DFT results

formula, space group, theory, shortest distance from Se to another atom [Å]
Se, "C2/m, monoclinic", r2SCAN+D3(BJ), 2.614